Simulation summary

According to r2SCAN, Pd2Ag2Al [I4/mmm] has an E_form of -0.50 eV per atom.

According to PET-OMat-S (machine-learned potential), tetragonal Cr6N2AsP [I-42m] has an E_form of -0.41 eV per atom.

According to LDA, orthorhombic ordered MgSb0.5As1.5 [Cmc21] (remark: doubtful: it includes the strain energy of another functional's geometry) has an E_form of -0.19 eV per atom.

At the MACE-MPA-0 (machine-learned potential) level, Mg2ScSn3 [Cmmm] shows an E_form of -0.31 eV per atom.

According to PET-MAD-S 1.6 (machine-learned potential), cubic RbK2P [Fm-3m] has an E_form of -0.31 eV per atom.

At the r2SCAN level, Hf2TiNbN4 [R3m] shows an E_form of -1.70 eV per atom.

According to PBEsol, orthorhombic Ba2CdP2 [Cmc21] has an E_form of -0.91 eV per atom.

At the PET-OMat-S (machine-learned potential) level, rhombohedral Ag2MnSnBr6 [R-3] shows an E_form of -0.72 eV per atom.